Calculated properties

* Ca2RhPd3Ge4 in P-4m2: vdW-DF3-opt1 ΔHf -0.73 eV per atom